SnSSe, substitutional As on the Se site (AsSe) in a sheet, As doping level: 8.33%
functional: HSE06
remark: doubtful: the k-mesh, or the interpolation on it, may be too coarse
electron affinity: 5.91 eV

monoclinic V2PAsS6 (Cm), nanosheet, 1L
functional: LDA
remark: doubtful: it includes the strain energy of another functional's geometry
formation energy: -0.58 eV/atom

monoclinic ordered GeS0.5Se0.5 (P21/m), nanosheet, N = 2 layers
functional: rev-vdW-DF2
electron affinity: 3.71 eV

tetragonal Ti8N5 (P-4m2), substitutional C on the N site (CN) (site 2 of 4), 1 of 10 replaced
functional: PBEsol
density of states within about 0.4 eV of the Fermi level: 0.540 states/eV per atom